When the reaction [C4H12NSi]* + Ru(chd)(CO)3 → [C4H12NSi]Ru(chd)(CO)2* + CO (Ru(chd)(CO)3 = tricarbonyl(1,3-cyclohexadiene)ruthenium) at a full inhibitor layer of bis(dimethylamino)dimethylsilane (bound by SiMe2(NMe2)2 + H* → SiC4H12N* + C2H7N; 2.1 per nm²), less one molecule per cell, on amorphous SiO2 with 4.1×10¹⁴ OH/cm² (1.45 nm² supercell, gas pressure 10 Pa) is calculated with transition-state theory on HSE06-D3(BJ)//r2SCAN+rVV10 (remark: not checked against measurements; an unconfirmed saddle; one patch of a glass that a learned potential made; the reference layer relaxed to a lower form; the slab has a lower form; with estimated vibrations), the log10 of the rate constant of the reaction from the adsorbed state in s⁻¹ (250 °C) is -5.5.